DFT results

Task: estimate the PBE0-D3(BJ) result for the gas-phase reaction IrBr3 + NH3 → IrBr2(NH2) + HBr (remark: not checked against measurements; a ground state's spin is unsure; the products need a change of spin; the barrier from the reactants' complex may be much higher).
Answer: one-step enthalpic barrier at 298 K, measured from the isolated reactants 23.6 kJ mol⁻¹ and entropic term ΔS‡ of the one-step barrier at 298 K and 1 bar, measured from separated reactants -145 J/(mol K)

Task: estimate the r²SCAN+rVV10//PBE0-D3(BJ) result for the gas-phase reaction Zn(C2H5)Cl → ZnHCl + C2H4 (remark: the same calculation in ωB97M-V missed its lab check on main-group barriers).
Answer: Eyring activation enthalpy at 298 K (single step) 202.9 kJ mol⁻¹

Task: estimate the ωB97M-V//PBE0-D3(BJ) result for the gas-phase reaction TeH(nPr) → Te + C3H8 (remark: not checked against measurements; the products need a change of spin).
Answer: one-step enthalpy of the transition state relative to the reactants at 298 K 159.9 kJ mol⁻¹, one-step free-energy barrier, ΔG‡, at T = 298 K and p = 1 bar 160 kJ mol⁻¹, one-step free-energy barrier, ΔG‡, at T = 500 K and p = 1 bar 160 kJ mol⁻¹ and one-step free-energy barrier, ΔG‡, at T = 700 K and p = 1 bar 161 kJ mol⁻¹

Task: estimate the CCSD(T)//PBE0-D3(BJ) result for the gas-phase reaction Ir(EtCp)(C2H4)2 + NH3 → Ir(NH2)(C2H4)2 + EtCpH (remark: not checked against measurements; the saddle lies below the separated products; the barrier from the reactants' complex may be much higher).
Answer: one-step enthalpic barrier at 298 K, measured from the isolated reactants 163.1 kJ mol⁻¹

Q: What does ωB97M-V//ωB97X-D3(BJ) give for the gas-phase oxidative addition of SiH2Cl2 to Ir(acac)(CO)2 to give IrH(SiHCl2)(acac)(CO)2 (acac: acetylacetonate) (remark: this method missed its lab check on activation energies)?
A: The activation enthalpy ΔH‡ at 298 K for the singlet pathway from isolated reactants is 46.4 kJ mol⁻¹.

Q: What does ωB97M-V//PBE0-D3(BJ) give for the gas-phase reaction SnMe3(O2CH) → SnHMe3 + CO2 (remark: not checked against measurements)?
A: The one-step enthalpy of the transition state relative to the reactants at 298 K is 169.1 kJ mol⁻¹, the one-step free-energy barrier, ΔG‡, at T = 298 K and p = 1 bar is 170 kJ mol⁻¹, the one-step free-energy barrier, ΔG‡, at T = 500 K and p = 1 bar is 171 kJ mol⁻¹ and the one-step free-energy barrier, ΔG‡, at T = 700 K and p = 1 bar is 172 kJ mol⁻¹.

Task: estimate the r²SCAN-D4//PBE0-D3(BJ) result for the gas-phase reaction PH3 + H2O → PH2(OH) + H2 (remark: not checked against measurements; the barrier from the reactants' complex may be much higher).
Answer: one-step enthalpic barrier at 298 K, measured from the isolated reactants 255.5 kJ mol⁻¹

Q: What does PBE0-D3(BJ) give for the gas-phase reaction Hf(NEt2)4 + H2O → Hf(NEt2)3(OH) + HNEt2 (remark: not checked against measurements; the reactants first form a complex; the barrier from the reactants' complex may be much higher)?
A: The one-step enthalpic barrier at 298 K, measured from the isolated reactants is -26.5 kJ mol⁻¹ and the entropic term ΔS‡ of the one-step barrier at 298 K and 1 bar, measured from separated reactants is -165 J/(mol K).